Calculated properties

Task: estimate the r²SCAN result for ScRuGe in Pnma, #62.
Answer: mean atoms-in-molecules (AIM) charge on Sc 1.58 e, mean atoms-in-molecules (AIM) charge on Ru -1.07 e and mean atoms-in-molecules (AIM) charge on Ge -0.51 e

Q: What does r²SCAN give for La₃Cu₂Ag in P4/mmm, #123?
A: The mean atoms-in-molecules (AIM) charge on La is 1.24 e, the mean atoms-in-molecules (AIM) charge on Cu is -1.26 e and the mean atoms-in-molecules (AIM) charge on Ag is -1.21 e.

Task: estimate the r²SCAN result for Y₃CuAu₂Cd₂In in Amm2, #38.
Answer: mean atoms-in-molecules (AIM) charge on Y 1.73 e, mean atoms-in-molecules (AIM) charge on Cu -0.66 e, mean atoms-in-molecules (AIM) charge on Au -1.74 e, mean atoms-in-molecules (AIM) charge on Cd -0.36 e and mean atoms-in-molecules (AIM) charge on In -0.31 e

Q: What does r²SCAN+rVV10 give for C₄H₁₀O₆Zn in C2/c, #15?
A: The mean atoms-in-molecules (AIM) charge on Zn is 1.40 e, the mean atoms-in-molecules (AIM) charge on H is 0.31 e, the mean atoms-in-molecules (AIM) charge on C is 0.79 e and the mean atoms-in-molecules (AIM) charge on O is -1.27 e.

Q: What does r²SCAN give for La2PdZn3Al4 in P-4m2?
A: The mean atoms-in-molecules (AIM) charge on La is 1.45 e, the mean atoms-in-molecules (AIM) charge on Pd is -1.95 e, the mean atoms-in-molecules (AIM) charge on Zn is -1.35 e and the mean atoms-in-molecules (AIM) charge on Al is 0.77 e.

Q: What does r²SCAN give for IrSbTe in P2₁/c, #14?
A: The mean atoms-in-molecules (AIM) charge on Ir is -0.62 e, the mean atoms-in-molecules (AIM) charge on Sb is 0.57 e and the mean atoms-in-molecules (AIM) charge on Te is 0.05 e.

Q: What does r²SCAN give for TaNb2C2 in R-3m?
A: The mean atoms-in-molecules (AIM) charge on Ta is 1.92 e, the mean atoms-in-molecules (AIM) charge on Nb is 0.95 e and the mean atoms-in-molecules (AIM) charge on C is -1.91 e.

Q: What does r²SCAN give for Ba5Pt2 in C2/c?
A: The mean atoms-in-molecules (AIM) charge on Ba is 0.80 e and the mean atoms-in-molecules (AIM) charge on Pt is -2.00 e.

Q: What does r²SCAN give for KBeH3 in P21/c?
A: The mean atoms-in-molecules (AIM) charge on K is 0.84 e, the mean atoms-in-molecules (AIM) charge on Be is 1.63 e and the mean atoms-in-molecules (AIM) charge on H is -0.82 e.

Task: estimate the r²SCAN+rVV10 result for Bi₂SeS₂ in Immm, #71.
Answer: mean atoms-in-molecules (AIM) charge on Bi 1.34 e, mean atoms-in-molecules (AIM) charge on Se -0.85 e and mean atoms-in-molecules (AIM) charge on S -0.91 e

Task: estimate the r²SCAN+U result for Sr3FeRhO7 in I4mm.
Answer: mean atoms-in-molecules (AIM) charge on Sr 1.61 e, mean atoms-in-molecules (AIM) charge on Fe 1.93 e, mean atoms-in-molecules (AIM) charge on Rh 1.72 e and mean atoms-in-molecules (AIM) charge on O -1.21 e

Task: estimate the r²SCAN result for Sc₈RuZn₂ in C2/m, #12.
Answer: mean atoms-in-molecules (AIM) charge on Sc 1.18 e, mean atoms-in-molecules (AIM) charge on Ru -4.03 e and mean atoms-in-molecules (AIM) charge on Zn -2.72 e